- rutile (titanium(IV) oxide), Fe substituting for Ti, charge +2, spin 2, about Cs symmetry, nucleus: Ti with 6 O at 1.86 to 2.08 Å, 2.98 Å from the atom with the most spin: HSE06 (remark: hardly checked against measurements for such a metal) principal value of A(⁴⁷Ti) with the smallest magnitude -1.40 MHz, ⁴⁷Ti principal hyperfine coupling constant (intermediate in magnitude) -1.63 MHz, principal value of A(⁴⁷Ti) with the largest magnitude -2.77 MHz, core correction A1c to the isotropic ⁴⁷Ti HFCC -0.13 MHz